{"formula": "a free-standing (100) film of 4 cation layers cut from tetragonal (P42/nmc) ZrO2", "case": "indexed on a 3.6 × 3.6 × 5.2 Å cell, bare", "xc": "one-shot HSE06 on r2SCAN+rVV10 orbitals and geometries", "remark": "not checked against measurements", "relative energy of the parent bulk polymorph, referenced to bulk monoclinic P21/c [meV per cation]": 96.6}